With r2SCAN+rVV10, we obtain for Ga3Al2P4Sb (Imm2) (remark: doubtful) a hole effective mass m$_{h}$* harmonically averaged over directions of 0.380 mₑ.

With r2SCAN+rVV10, we obtain for SrGeOSe2 (P212121) a hole effective mass m$_{h}$* harmonically averaged over directions of 0.734 mₑ.

With HSE06, we obtain for Zr3Mn3Ir3SiGe2 (Imm2) a hole effective mass m$_{h}$* harmonically averaged over directions of 0.310 mₑ and an excess enthalpy over a mechanical mixture of F$\bar{4}$3m ZrMnIrGe and F$\bar{4}$3m ZrMnIrSi of -0.239 meV/atom.

Calculations on Ba2SbH (P4/nmm) with r2SCAN yield a hole effective mass m$_{h}$* harmonically averaged over directions of 0.372 mₑ.

Calculations on Cd$_{5}$HgS$_{3}$Se$_{3}$ (Cm) with LDA yield a hole effective mass m$_{h}$* harmonically averaged over directions of 0.162 mₑ.

Calculations on Al$_{6}$P$_{5}$As (C2) with r2SCAN yield a hole effective mass m$_{h}$* harmonically averaged over directions of 0.347 mₑ, a G$_{Hill}$ of 50.47 GPa, a Young's modulus (Voigt–Reuss–Hill average) of 127.1 GPa, a Poisson's ratio (Voigt–Reuss–Hill average) of 0.259, a Vickers hardness predicted by an empirical model of 7.621 GPa and a polycrystalline longitudinal elastic wave velocity v$_{l}$ of 7.742 km s⁻¹.

With TASK, we obtain for YNbIr$_{2}$Sb$_{2}$ (Pmn2$_{1}$) a hole effective mass m$_{h}$* harmonically averaged over directions of 0.479 mₑ.

With r2SCAN+D3(BJ), we obtain for a sheet of In2Ga4Te5Se (Cm) (1 layer) a hole effective mass m$_{h}$* harmonically averaged over directions of 0.363 mₑ.

With LDA, we obtain for ordered MgS$_{0.6}$Te$_{0.2}$Se$_{0.2}$ (Imm2) a hole effective mass m$_{h}$* harmonically averaged over directions of 0.386 mₑ.

With rVV10, we obtain for a two-dimensional crystal of Pb$_{2}$GeBr$_{6}$ (P$\bar{3}$1m) (N = 2 layers) a hole effective mass m$_{h}$* harmonically averaged over directions of 2.638 mₑ.

Calculations on LaTeO$_{4}$F (C2/m) with r2SCAN (remark: doubtful) yield a hole effective mass m$_{h}$* harmonically averaged over directions of 4.838 mₑ.

Calculations on W2SeTe3 (Pmc21) with rVV10 (remark: doubtful) yield a hole effective mass m$_{h}$* harmonically averaged over directions of 1.247 mₑ.

Calculations on CaMgS$_{2}$O$_{8}$ (P$\bar{3}$m1) with PBEsol (remark: doubtful) yield a hole effective mass m$_{h}$* harmonically averaged over directions of 2.541 mₑ.

Calculations on a two-dimensional crystal of ScTeI (Pmmn) (N = 3 layers) with r2SCAN+D3(BJ) yield a hole effective mass m$_{h}$* harmonically averaged over directions of 0.258 mₑ.

With r2SCAN, we obtain for GaAl$_{3}$BAs$_{5}$ (Imm2) a hole effective mass m$_{h}$* harmonically averaged over directions of 0.234 mₑ.

With r2SCAN+D3(BJ), we obtain for a two-dimensional crystal of Hf$_{3}$S$_{5}$Te (P31m) (N = 2 layers) a hole effective mass m$_{h}$* harmonically averaged over directions of 0.274 mₑ.

With r2SCAN, we obtain for BaCdOPo (P63mc) a hole effective mass m$_{h}$* harmonically averaged over directions of 0.260 mₑ.

Calculations on HgMg$_{2}$S$_{2}$Se (Cm) with GLLB-SC yield a hole effective mass m$_{h}$* harmonically averaged over directions of 0.394 mₑ.

With MS1, we obtain for ordered AgSe$_{0.5}$S$_{1.5}$ (Cc) a hole effective mass m$_{h}$* harmonically averaged over directions of 0.944 mₑ.

Calculations on CaO$_{3}$ (Aea2) with optB88-vdW yield a hole effective mass m$_{h}$* harmonically averaged over directions of 2.038 mₑ.

Calculations on a sheet of WMoSSe3 (P21/m) (2 layers) with r2SCAN+D3(BJ) yield a hole effective mass m$_{h}$* harmonically averaged over directions of 1.064 mₑ.

With r2SCAN+D4, we obtain for AlSiS$_{3}$ (P$\bar{3}$1m) a hole effective mass m$_{h}$* harmonically averaged over directions of 0.504 mₑ and a maximum phonon frequency at Γ (simulation cell) of 522.8 cm⁻¹.

With PBEsol, we obtain for Ga$_{2}$Ge$_{2}$O$_{7}$ (C2/m) a hole effective mass m$_{h}$* harmonically averaged over directions of 1.878 mₑ, a G$_{Hill}$ of 56.55 GPa, a Young's modulus (Voigt–Reuss–Hill average) of 151.4 GPa, a Poisson's ratio (Voigt–Reuss–Hill average) of 0.338 and a polycrystalline longitudinal elastic wave velocity v$_{l}$ of 6.625 km s⁻¹.

Calculations on ScBiSe3 (P21/m) with r2SCAN yield a hole effective mass m$_{h}$* harmonically averaged over directions of 0.508 mₑ.